Computed values

At the r²SCAN ΔSCF on r²SCAN+rVV10 geometries level, a C atom (in a molecule with no bond to the surface; bonded to 3 H and C) of intact adsorbed SiMe3(OEt) on α-cristobalite SiO2 (101) with silanol number α_OH = 4.9 nm⁻² (single silanols) (coverage = 0.61/nm2) (remark: not checked against measurements) shows a core-level C 1s binding-energy shift (relative to C bonded to 3 H and C in gaseous SiMe3(OEt)) of -0.02 eV, an initial-state part of the C 1s shift (relative to C bonded to 3 H and C in gaseous SiMe3(OEt)) of 0.59 eV and a final-state (screening) part of the C 1s shift (relative to C bonded to 3 H and C in gaseous SiMe3(OEt)) of -0.61 eV.